1. Nb$_{3}$Mo$_{3}$C$_{4}$ (P4mm), +0.8% biaxial strain in the (001) plane: MACE-MPA-0 (machine-learned potential) energy relative to the unstrained cell 2.767 meV/atom, mean in-plane stress, positive in tension 4.413 GPa
2. hexagonal zinc(II) sulfide: SCAN calculated band gap 2.78 eV; vs observed: band gap = 3.91 eV (2H, 2 K, gap at Gamma)